According to HISS, the (110) surface of antifluorite Mg2Ge (Fm-3m) (6.7 Å film) (remark: doubtful: it includes the strain energy of another functional's geometry) has a surface energy of 0.9 J/m2.
According to r²SCAN, the (010) face of In₂BPAs₂ (Imm2) (7.8-Å-thick slab) has a surface energy of 0.5 J/m2.
At the HSEsol level, the (11-20) surface of Mg2Au4AgAl (R-3m) (11.4 Å film) (remark: doubtful: it includes the strain energy of another functional's geometry) shows a surface energy of 1.1 J/m2.
At the GGA-PBEsol level, the (112̄0) face of MgCd₂Se₃ (P3̄m1) (7.9-Å-thick slab) shows a surface energy of 0.6 J/m2.
At the HSE level, the (110) face of HfIrCoIn (F4̄3m) (9.0-Å-thick slab) (remark: doubtful: it includes the strain energy of another functional's geometry) shows a surface energy of 1.9 J/m2.
According to HISS+SOC, the (112̄0) face of Ba₂AuP (R3m) (11.4-Å-thick slab) (remark: doubtful: it includes the strain energy of another functional's geometry) has a surface energy of 0.4 J/m2.
At the r2SCAN-L level, the (110) face of MgPd₂Ga (Fm3̄m) (8.7-Å-thick slab) (remark: doubtful: it includes the strain energy of another functional's geometry) shows a surface energy of 1.0 J/m2.
At the r²SCAN level, the (110) face of CdHgSeTe (Pmc2₁) (7.7-Å-thick slab) shows a surface energy of 0.2 J/m2.